Computed values

* Ac4O2S3F2 [P-3m1]: r2SCAN rms displacement at 298 K (Ac, c) 0.079 Å, rms displacement at 298 K (Ac, perpendicular to c) 0.069 Å, rms displacement at 298 K (O, c) 0.086 Å, rms displacement at 298 K (O, perpendicular to c) 0.089 Å, rms displacement at 298 K (S, c) 0.084 Å, rms displacement at 298 K (S, perpendicular to c) 0.091 Å
* orthorhombic Ba1 Cu1 S3 Sc1 [Cmcm, No. 63]: r2SCAN rms displacement at 298 K (Ba, a) 0.083 Å, rms displacement at 298 K (Ba, b) 0.095 Å, rms displacement at 298 K (Ba, c) 0.119 Å, rms displacement at 298 K (Cu, a) 0.112 Å, rms displacement at 298 K (Cu, b) 0.106 Å, rms displacement at 298 K (Cu, c) 0.100 Å
* monoclinic Cs2 F5 Lu1 [C2/m, No. 12]: r2SCAN rms displacement at 298 K (F, a) 0.156 Å, rms displacement at 298 K (F, b) 0.164 Å, rms displacement at 298 K (F, c) 0.161 Å
* SrCaMgSbAs [Cmc21]: r2SCAN+rVV10 rms displacement at 298 K (Sr, a) 0.110 Å, rms displacement at 298 K (Sr, b) 0.098 Å, rms displacement at 298 K (Sr, c) 0.120 Å, rms displacement at 298 K (Ca, a) 0.105 Å, rms displacement at 298 K (Ca, b) 0.107 Å, rms displacement at 298 K (Ca, c) 0.091 Å
* monoclinic indium disilicate [C2/m, No. 12]: r2SCAN rms displacement at 298 K (In, a) 0.064 Å, rms displacement at 298 K (In, b) 0.062 Å, rms displacement at 298 K (In, c) 0.072 Å, rms displacement at 298 K (Si, a) 0.060 Å, rms displacement at 298 K (Si, b) 0.066 Å, rms displacement at 298 K (Si, c) 0.058 Å
* trigonal Ba1 Sn2 Te3 [P-3m1, No. 164]: r2SCAN+rVV10 rms displacement at 298 K (Ba, c) 0.121 Å, rms displacement at 298 K (Ba, perpendicular to c) 0.106 Å, rms displacement at 298 K (Sn, c) 0.138 Å, rms displacement at 298 K (Sn, perpendicular to c) 0.150 Å, rms displacement at 298 K (Te, c) 0.105 Å, rms displacement at 298 K (Te, perpendicular to c) 0.109 Å
* CuFeAsO6 [C2/c]: r2SCAN+U rms displacement at 298 K (Cu, a) 0.092 Å, rms displacement at 298 K (Cu, b) 0.065 Å, rms displacement at 298 K (Cu, c) 0.081 Å, rms displacement at 298 K (Fe, a) 0.059 Å, rms displacement at 298 K (Fe, b) 0.055 Å, rms displacement at 298 K (Fe, c) 0.067 Å
* Ga2SnTe [I-42d]: r2SCAN+rVV10 rms displacement at 298 K (Ga, c) 0.122 Å, rms displacement at 298 K (Ga, perpendicular to c) 0.122 Å, rms displacement at 298 K (Sn, c) 0.116 Å, rms displacement at 298 K (Sn, perpendicular to c) 0.115 Å, rms displacement at 298 K (Te, c) 0.107 Å, rms displacement at 298 K (Te, perpendicular to c) 0.109 Å